formula & space group & theory & remark & result & measured \\
\hline
Na$_{2}$BSO$_{4}$F$_{3}$ & P-1, #2 & G0W0 with the Bethe-Salpeter equation (from r2SCAN) & - & calculated optical gap E$_{opt}$ from G_0W_0 plus the Bethe-Salpeter equation 8.58 eV; lowest direct excitonic transition energy from G₀W₀ and the Bethe–Salpeter equation 8.65 eV; calculated binding energy of the exciton associated with the optical gap 1.99 eV & - \\
Cd3ZnS4 & P-43m & G0W0 with the Wannier-Mott model (from r2SCAN) & with the binding by the Wannier-Mott model & calculated optical gap E$_{opt}$ from G_0W_0 plus the Bethe-Salpeter equation 2.55 eV; lowest direct excitonic transition energy from G₀W₀ and the Bethe–Salpeter equation 2.55 eV & - \\
CaSbO$_{3}$ & R3, #146 & G0W0 with the Bethe-Salpeter equation (from r2SCAN) & estimated for the indirect exciton, with the direct one at 3.54 eV & calculated optical gap E$_{opt}$ from G_0W_0 plus the Bethe-Salpeter equation 3.21 eV & - \\
Li$_{2}$ZrTeO$_{6}$ & R3, #146 & G0W0 with the Bethe-Salpeter equation (from r2SCAN) & estimated for the indirect exciton, with the direct one at 5.00 eV & calculated optical gap E$_{opt}$ from G_0W_0 plus the Bethe-Salpeter equation 4.65 eV & band gap 4.06 eV \\
BaY$_{2}$O$_{4}$ & Pnma, #62 & G0W0 with the Bethe-Salpeter equation (from r2SCAN) & - & calculated optical gap E$_{opt}$ from G_0W_0 plus the Bethe-Salpeter equation 5.05 eV; lowest direct excitonic transition energy from G₀W₀ and the Bethe–Salpeter equation 5.05 eV; calculated binding energy of the exciton associated with the optical gap 0.43 eV & - \\
Ba$_{3}$Sr$_{4}$O$_{7}$ & R-3m, #166 & G0W0 with the Bethe-Salpeter equation (from r2SCAN) & - & calculated optical gap E$_{opt}$ from G_0W_0 plus the Bethe-Salpeter equation 4.24 eV; lowest direct excitonic transition energy from G₀W₀ and the Bethe–Salpeter equation 4.24 eV; calculated binding energy of the exciton associated with the optical gap 0.49 eV & - \\
Mg2Si & Fm-3m & G0W0 with the Wannier-Mott model (from r2SCAN) & estimated for the indirect exciton, with the direct one at 2.66 eV, and with the binding by the Wannier-Mott model & calculated optical gap E$_{opt}$ from G_0W_0 plus the Bethe-Salpeter equation 0.76 eV & band gap 0.77 eV (cubic) \\
Al2Ge2O7 & C2/c & G0W0 with the Bethe-Salpeter equation (from r2SCAN) & - & calculated optical gap E$_{opt}$ from G_0W_0 plus the Bethe-Salpeter equation 6.37 eV; lowest direct excitonic transition energy from G₀W₀ and the Bethe–Salpeter equation 6.37 eV; calculated binding energy of the exciton associated with the optical gap 0.64 eV & - \\
BaSn$_{3}$O$_{4}$ & P-62c, #190 & G0W0 with the Wannier-Mott model (from r2SCAN) & with the binding by the Wannier-Mott model & calculated optical gap E$_{opt}$ from G_0W_0 plus the Bethe-Salpeter equation 2.96 eV; lowest direct excitonic transition energy from G₀W₀ and the Bethe–Salpeter equation 2.96 eV & - \\
karrooite (MgTi2O5) & Cmcm & G0W0 with the Bethe-Salpeter equation (from r2SCAN) & - & calculated optical gap E$_{opt}$ from G_0W_0 plus the Bethe-Salpeter equation 4.25 eV; lowest direct excitonic transition energy from G₀W₀ and the Bethe–Salpeter equation 4.30 eV; calculated binding energy of the exciton associated with the optical gap 0.67 eV & band gap 3.4 eV (pseudobrookite) \\
CaPr$_{2}$Te$_{4}$ & I-42d, #122 & G0W0 with the Wannier-Mott model (from r2SCAN) & with the binding by the Wannier-Mott model; 4f levels left out & calculated optical gap E$_{opt}$ from G_0W_0 plus the Bethe-Salpeter equation 2.11 eV; lowest direct excitonic transition energy from G₀W₀ and the Bethe–Salpeter equation 2.14 eV & - \\
gamma-Ca$_{2}$SiO$_{4}$ & - & G0W0 with the Bethe-Salpeter equation (from r2SCAN) & estimated for the indirect exciton, with the direct one at 6.52 eV & calculated optical gap E$_{opt}$ from G_0W_0 plus the Bethe-Salpeter equation 6.38 eV & - \\
elpasolite Cs$_{2}$AgSbCl$_{6}$ & - & G0W0 with the Bethe-Salpeter equation (from r2SCAN) & estimated for the indirect exciton, with the direct one at 3.40 eV & calculated optical gap E$_{opt}$ from G_0W_0 plus the Bethe-Salpeter equation 2.23 eV & - \\
ZnBe$_{2}$Se$_{3}$ & Cc, #9 & G0W0 with the Wannier-Mott model (from r2SCAN) & estimated for the indirect exciton, with the direct one at 4.30 eV, and with the binding by the Wannier-Mott model & calculated optical gap E$_{opt}$ from G_0W_0 plus the Bethe-Salpeter equation 4.04 eV & - \\
calcite-type AlBO$_{3}$ & R-3c, #167 & G0W0 with the Bethe-Salpeter equation (from r2SCAN) & estimated for the indirect exciton, with the direct one at 8.24 eV & calculated optical gap E$_{opt}$ from G_0W_0 plus the Bethe-Salpeter equation 8.11 eV & - \\
Mg$_{3}$ZnTe$_{4}$ & P-43m, #215 & G0W0 with the Wannier-Mott model (from r2SCAN) & with the binding by the Wannier-Mott model & calculated optical gap E$_{opt}$ from G_0W_0 plus the Bethe-Salpeter equation 3.43 eV; lowest direct excitonic transition energy from G₀W₀ and the Bethe–Salpeter equation 3.43 eV & - \\